DFT results

Calculations on a neutral titanium vacancy defect (VTi) (site 1 of 3) in rhombohedral Ti₅C₃P₂ in R-3m, rhombohedral (40-atom supercell) with TASK yield an average DOS within approximately ±0.4 eV of the Fermi level of 0.352 states/eV per atom.

Calculations on carbon on the selenium site (CSe) (site 1 of 3) in monoclinic HfSe₃ in P2₁/m, monoclinic (1 out of 24) with rVV10 (remark: doubtful: the average over energy may be far from the value at the Fermi level itself, and can even change the other way) yield an average DOS within approximately ±0.4 eV of the Fermi level of 0.149 states/eV per atom.

Calculations on a neutral Sc-on-Se antisite (next to 4 Sc and 2 Y) in YScSe2 in P4/mmm (32-atom cell) with HSE06 yield an average DOS within approximately ±0.4 eV of the Fermi level of 0.456 states/eV per atom.

With HISS, we obtain for Ca2Zn3In in Cm an average DOS within approximately ±0.4 eV of the Fermi level of 0.366 states/eV per atom.